Simulation summary

compound; symmetry; case; method; remark; result
intermediate of the gas-phase silylation Hf(N(CH3)2)4 + SiH2Cl2 → Hf(N(CH3)2)3(SiHCl2) + HN(CH3)2; -; singlet, whose only reacting bonds are the old Hf-N and the new H-N; r²SCAN-D4//ωB97X-D3(BJ); not checked against measurements; enthalpy at 298 K relative to the separated reactants 12.9 kJ/mol
surface reaction MoBr4* + SiH3* → MoBr3* + SiH3Br* on an Mo/Si-terminated (110) slab of tetragonal MoSi2; -; -; r²SCAN+rVV10//rev-vdW-DF2; "the same calculation in rev-vdW-DF2 missed its lab check; the top lies below the separated reactants or products"; activation barrier from the separately adsorbed reactants 0.61 eV
amorphous Hf2Si2O5N2; -; reaction Si-N + HCl → Si-Cl + H-N of one molecule with one Si-N bond, at one 1.72 Å bond picked as typical, with the attacked Si bonded to 2 O and 2 N, and the leaving N to 3 Si at angles of 109° and 128° to the bond; r²SCAN+rVV10; "this method missed its lab check on reaction energies; a learned potential made the glass; other bonds change too; the search is unsure in glasses with a metal; the attacked bond doesn't fully break"; "free energy of reaction (each gas at 1 bar, 25 °C) 1.27 eV; free energy of reaction (each gas at 1 bar, 400 °C) 1.88 eV; free energy of reaction (each gas at 1 bar, 900 °C) 2.67 eV"
4H-silicon carbide; P63mc; complex formed by Ga at the Si position and the F interstitial, 4H polytype, charge -1, spin 1/2, on the hexagonal site of Si, about C1 symmetry; r²SCAN on HSE06 geometries; this charge is never the stable one; "net spin on all the C atoms 0.86 electrons; net spin on all the F atoms 0.06 electrons; net spin on all the Ga atoms 0.04 electrons; net spin on all the Si atoms 0.04 electrons"